First-principles data

We ran DFT-PBEsol on S on Pt's site at the 1/2⟨110⟩ 60° dislocation in platinum (Pt) [Fm-3m] (Burgers vector 1/2⟨110⟩, line along ⟨110⟩, glide plane (111), one defect per 8.3 Å of line) and found that its dNN(S) at the dislocation core is 2.26 Å, its Löwdin charge on S at the dislocation core is 0.03 e, its separation between the most favourable binding site and the centre of the dislocation core is 1.9 Å and its Voronoi excess volume of its most favourable core site before segregation is 7.7 %.